Computed values

formula, case, theory, remark, result
polar orthorhombic (Pca21) HfO2 with Nd on 6.25% of the cation sites and compensating vacancies on 1.56% of the O sites, "(001) film at -2% biaxial strain, one quasi-random Hf30Nd2O63 cell, single domain, axis 1 the long one and 3 along the polarization as counted from fluorite", r2SCAN+rVV10, not checked against measurements, elastic modulus C11 437 GPa; elastic modulus C22 386 GPa; elastic modulus C33 413 GPa; elastic modulus C23 145 GPa; elastic modulus C13 141 GPa; elastic modulus C12 188 GPa
wurtzite AlN doped with 33.3% Lu on the cation sites, "(0001) film at -1% biaxial strain, one quasi-random Al32Lu16N48 cell, single domain", r2SCAN+rVV10, not checked against measurements, elastic modulus C11 291 GPa; elastic modulus C12 145 GPa; elastic modulus C13 131 GPa; elastic modulus C33 248 GPa; elastic modulus C44 82 GPa